## HfZrNb₂O₈ (hafnium zirconium niobium oxide) (space group C222, orthorhombic)
SevenNet-0 (machine-learned potential) results
compression modulus: 154 GPa

## hcp aluminium (space group P6₃/mmc, hexagonal)
PBEsol results
compression modulus: 80 GPa
expt.: Al (phase not stated): bulk modulus = 78.6 GPa (140 K)

## In₂O₂ClBr (space group Pmm2, orthorhombic)
PBE+D3(BJ) results
compression modulus: 33 GPa

## Ge5Si (space group P-3m1)
PET-MAD-S 1.6 (machine-learned potential) results
compression modulus: 67 GPa